Simulation summary

- Lu7ZrNiCuGe6 [P-1], (010) surface: RPBE (remark: on (010), next to Lu) barrier to splitting adsorbed N2 in RPBE 1.18 eV
- CoLuSi [#62], (101) face: RPBE (remark: on (101), next to Co, Lu and Si) barrier to splitting adsorbed N2 in RPBE 1.08 eV, transition-state energy for splitting N2 in RPBE 0.14 eV, energy of N2's fragments side by side in RPBE -0.48 eV
- BiRu<sub>4</sub>Zr<sub>3</sub> [#123], (100) face: RPBE (remark: on the ZrRu side of (100), next to Ru and Zr) barrier to splitting adsorbed N2 in RPBE 0.86 eV, transition-state energy for splitting N2 in RPBE -0.02 eV, energy of N2's fragments side by side in RPBE -1.86 eV
- LaNi<sub>2</sub>Zn<sub>3</sub> [#62], (101) face: RPBE (remark: on (101), next to La, Ni and Zn) barrier to splitting adsorbed N2 in RPBE 1.83 eV, barrier to splitting gaseous N2 in RPBE 1.50 eV, energy of N2's fragments side by side in RPBE -0.11 eV, transition-state energy for splitting N2 in RPBE 1.5 eV